First-principles data

crystal  space group  case  theory  remark  net moment [μB/atom]
Hf2MoTiO8  Pmm2  -  DFT (LDA)  -  0.16
monoclinic Sr8VGe2O14  C2  -  DFT (r2SCAN)  -  0.04
cubic YMn16Ga12  I-43m  -  DFT (PBE)  -  1.69
cubic FeCuIr4Se8  F-43m  -  DFT (LDA)  not the ground state  0.28
Cu2CoSnSe4  Fmm2  at 1.5 GPa  HSEsol  -  0.00
hexagonal ordered Co2Ge0.5Sn0.5  P-6m2  -  optB86b-vdW  -  0.36
orthorhombic Mn2Fe3Pd7  Fmmm  -  DFT (PBEsol)  not the ground state  1.57
rhombohedral Na2V3Cl8  R-3m  -  DFT (PBE)  not the ground state  0.69
rhombohedral ordered MnHf0.5Ti0.5O3  R3  -  DFT (LDA)  -  0.00
orthorhombic MgCoO2  Pmn21  +2% biaxial strain in the (010) plane  AM05  -  0.75
orthorhombic VNF  Cmmm  -  optB88-vdW  not the ground state  0.21
cubic Ca3VSe4  Pm-3m  -  DFT (PBEsol)  -  0.00
orthorhombic Re5FeSn2  Amm2  at 15 GPa  rVV10  -  0.19
Ni3Au4  Cm  spins ferromagnetic  DFT (LDA)  -  0.14
tetragonal Ce2CuS4  I4/mmm  on the lattice of Gd2CuS4  DFT (PBEsol)  -  0.22
orthorhombic FePtPdNi  Pmmm  -  DFT (PBEsol)  -  1.18